Computed values

1. FeNi2 (space group I4/mmm, no. 139), Pt substituting for Fe, sublattice concentration 1/9: r²SCAN (remark: doubtful: it includes the strain energy of another functional's geometry) substitution energy -0.32 eV
2. Mg6ZnO7 (space group R-3m, no. 166), N substituting for O (site 3 of 4), doped with 14.3% nitrogen: GGA-PBE lattice constant a 3.011 Å, lattice constant c 52.61 Å, mean distance from the doped site to its 6 nearest neighbours 2.220 Å, change in volume per atom 1.755 %
3. SrGa2 (space group P6/mmm), La substituting for Sr, 1 in 8: GGA-PBE substitution energy -0.43 eV
4. W2MoS3Se3 (space group Cm, no. 8): PET-OMat-S+D3(BJ) (machine-learned potential) lowest optical phonon at the zone centre (negative if imaginary) 96.84 cm⁻¹
5. PtCu3 (space group C2/m): MEAM (force field) volume 12.8 Å³ per atom
6. Cu2S, (001) surface slab, thickness ≈ 8 Å, Au substituted for the outermost Cu: DFT-LDA ionization potential 5.04 eV
7. orthorhombic Sr2Si(010) slab (space group Pnma, no. 62), d_slab = 10.3 Å: GGA-PBEsol electron affinity 2.51 eV
8. Zr2W2C3 (space group R3m, no. 160), neutral vacancy on the W sublattice (site 1 of 2), 28-atom supercell: GGA-PBEsol density of states within about 0.4 eV of the Fermi level 0.357 states/eV per atom